We ran rev-vdW-DF2 on AlH(N(CH₃)₂)* decomposition to AlH* and N(CH₃)₂* on the aluminum-terminated (10-11) surface of Ni₂Al₃ and found that its Al-N distance in the transition state (breaking bond) is 2.92 Å, its magnitude of the transition state's imaginary frequency (rigid slab) is 146 cm-1 and its zero-point correction to the forward barrier is -0.05 eV.

When the reaction Al(N(CH3)2)2I* → Al(N(CH3)2)I* + N(CH3)2* on Al-terminated D023-ZrAl3(110) is calculated with rev-vdW-DF2, the Al-N distance in the transition state (breaking bond) is 2.89 Å, the magnitude of the transition state's imaginary frequency (rigid slab) is 147 cm-1, the net Bader charge on the adsorbate in the transition state is -1.41 e and the zero-point correction to the forward barrier is -0.05 eV.

We ran rev-vdW-DF2 on the reaction Al(N(CH3)2)(iPr-amd)* → Al(N(CH3)2)* + iPr-amd* on Al-terminated NiAl(100) (iPr-amd: N,N'-diisopropylacetamidinate) and found that its Al-N distance in the transition state (breaking bond) is 3.03 Å, its magnitude of the transition state's imaginary frequency (rigid slab) is 91 cm-1 and its zero-point correction to the forward barrier is -0.04 eV.

When the reaction Al(N(CH3)2)3* → Al(N(CH3)2)2* + N(CH3)2* on Al-terminated RuAl(100) precovered with 2.5 (Cp) per nm² (1.61 nm² surface supercell) is calculated with rev-vdW-DF2, the Al-N distance in the transition state (breaking bond) is 2.80 Å, the magnitude of the transition state's imaginary frequency (rigid slab) is 64 cm-1, the net Bader charge on the adsorbate in the transition state is -0.13 e and the zero-point correction to the forward barrier is -0.10 eV.